Computed values

1. a-InGaZnO4, nearest metal to an H on metal at an O vacancy holding one H (charge +1): r²SCAN ΔSCF (remark: not checked against measurements; a learned potential made the glass; without the cell's charged background, about 0.2 eV higher per unit of positive charge; some sites include a lasting rearrangement of the glass) average Ga 2p binding energy shift for 22 sites occupied by Ga, with respect to the Ga average in the defect-free film 0.14 eV, minimum Ga 2p core-level shift (CLS) across 22 Ga sites, referenced to the mean Ga binding energy in the defect-free film -0.32 eV, Ga 2p chemical shift with respect to the average Ga 2p binding energy in the defect-free film, highest of 22 sites where that atom is gallium 0.56 eV, Ga 2p core-level binding energy shift relative to the Ga average in the defect-free film, averaged over the 15 sites bonded to 3 O and 1 H 0.10 eV, Ga 2p core-level binding energy shift relative to the Ga average in the defect-free film, averaged over the 7 sites bonded to 4 O and 1 H 0.22 eV
2. monoclinic Ga2O3, fluorine substituting for oxygen (F_O), charge +1, on the O site with 3 Ga at 1.84 to 1.94 Å, atom: Ga with 3 O at 1.80 to 1.82 Å and 1 F at 1.93 Å, 1.9 Å from the defect: PBEsol ΔSCF on r²SCAN geometries (remark: such values missed their lab check, which had only other elements) Ga 2p BE shift referenced to the same crystallographic site in the pristine host 0.93 eV, Ga 2p XPS chemical shift vs. the mean of all gallium sites in the defect-free crystal 0.99 eV